DFT results

| Compound | Space group | Case | Functional | Remark | Specific surface energy [J m-2] |
|---|---|---|---|---|---|
| MgHfZrAg | P4mm | (110) facet, 4.5 Å thick film | r2SCAN | - | 1.5 |
| BaSiSe3 | C2/m | (001) facet, 21.3 Å thick film | HSE06 | - | 0.1 |
| Ta2WCu | P4/mmm | (110) facet, 4.6 Å thick film | PBEsol | - | 2.6 |
| Ni2ZnAl2 | P-3m1 | (0001) surface, 9.7 Å film | PBEsol | - | 1.8 |
| CuAlSeTe | Cc | (010) surface, 8.2 Å film | HISS | doubtful: it includes the strain energy of another functional's geometry | 0.4 |
| Mg4Sc5Al | P4/mmm | (110) facet, 7.4 Å thick film | PBEsol | - | 1.2 |
| Hf2Pd3Ag | P4mm | (110) facet, 7.3 Å thick film | PBEsol | - | 1.7 |
| La2AgIn3 | P3m1 | (11-20) facet, 9.8 Å thick film | HSE06 | doubtful: it includes the strain energy of another functional's geometry | 1.0 |
| Ti2TaBi | P4/mmm | (110) facet, 4.9 Å thick film | HISS | doubtful: it includes the strain energy of another functional's geometry | 1.4 |
| ordered InP0.5Sb0.5 | P-3m1 | (10-10) facet, 3.4 Å thick film | PBEsol | - | 0.5 |
| IrCo2Ga | F-43m | (110) surface, 4.1 Å film | HSE12s | doubtful: it includes the strain energy of another functional's geometry | 1.5 |
| ordered In0.5Al0.5As0.5Sb0.5 | Pmn2_1 | (100) facet, 10.8 Å thick film | r2SCAN | - | 0.5 |
| Hf4AuZnC2 | P-6m2 | (11-20) facet, 6.5 Å thick film | PBEsol | - | 2.1 |
| Rb2LiRhBr6 | P-3m1 | (10-10) facet, 6.3 Å thick film | HSE12s+SOC | doubtful: it includes the strain energy of another functional's geometry | 0.1 |
| YZnAsO | R-3m | (11-20) surface, 5.9 Å film | HISS | doubtful: it includes the strain energy of another functional's geometry | 0.9 |
| Sc2Ru3Al | Cmmm | (010) facet, 6.6 Å thick film | r2SCAN | - | 2.1 |
| CaLa2ZrO6 | R-3 | (11-20) facet, 11.9 Å thick film | MACE-MPA-0 (machine-learned potential) | - | 0.8 |
| PtPd2Cu | Cmcm | (001) surface, 3.8 Å film | HSE06 | doubtful: it includes the strain energy of another functional's geometry | 1.6 |
| Sc2SbS | R-3m | (10-10) surface, 9.9 Å film | SevenNet-l3i5 (machine-learned potential) | - | 1.0 |
| Li4BaBi2 | R-3m | (10-10) facet, 7.0 Å thick film | PBEsol | doubtful: the cells may differ in a second way, such as a distortion that only some of them made, so their differences needn't come from the stated change | 0.7 |
| Zr3Ru2NiGa3 | P-62m | (10-10) facet, 6.1 Å thick film | r2SCAN | - | 2.1 |
| CaYPd4Al2 | P-6m2 | (11-20) facet, 4.3 Å thick film | PBEsol | - | 1.3 |
| Ag2CdGeSe3Te | Cm | (010) facet, 16.8 Å thick film | PBEsol | - | 0.4 |
| Au4In | I4/m | (100) facet, 9.9 Å thick film | r2SCAN | - | 0.8 |